1. MFM capacitor at V = 0 (film: Pca21 Hf0.5Zr0.5O2 (001), both electrodes: W (110)), 8 cation planes thick, ordered alloy, bcc W strained to fit the film, abrupt single-domain model, polarization counted from cubic fluorite, with V in place of all the outermost cations and 1/2 O added for each outermost cation at its top interface, polarized toward the top interface, at the interface that the polarization points away from: r2SCAN+rVV10 (remark: not checked against measurements) number of contacts per unit area between film O and electrode W atoms 18.9 per nm², length of the shortest contact between oxygen in the film and tungsten in the electrode 2.05 Å, mean contact distance between the film's oxygen and the electrode's tungsten atoms 2.17 Å, number of contacts per unit area between film Hf and electrode W atoms 15.1 per nm², length of the shortest contact between hafnium in the film and tungsten in the electrode 2.96 Å, mean contact distance between the film's hafnium and the electrode's tungsten atoms 3.53 Å